HfGeZrTiO8 (I-4) / r2SCAN / conduction-band effective mass: 2.53 m_0
MoSeTe (P-3m1) / GLLB-SC / conduction-band effective mass: 0.59 m_0
zinc indium selenide (ZnIn2Se4) (Aem2), under biaxial strain of +1.2% in the (001) plane / PBEsol / conduction-band effective mass: 0.10 m_0
GeSi3O8 (C2), under biaxial strain of -2.25% in the (001) plane / PBE / conduction-band effective mass: 0.61 m_0
scandium orthoaluminate (ScAlO3) (R3m), uniaxial strain ∥ [11-20]: +2% / rev-vdW-DF2 (remark: doubtful) / conduction-band effective mass: 1.68 m_0
Al2AsSb (P3m1), +2% uniaxial strain along [0001], other dimensions held / r2SCAN / conduction-band effective mass: 0.11 m_0
SnSO5 (Pnma), in the unit cell of TiSO5 / r2SCAN / conduction-band effective mass: 0.52 m_0
magnesium metagermanate ilmenite / LDA / conduction-band effective mass: 0.35 m_0